HSE06@PBE predicts that Na2HgO2 in I4/mmm (+2.4% shear strain between [100] and [001]) has a computed VBM–CBM gap of 3.2 eV.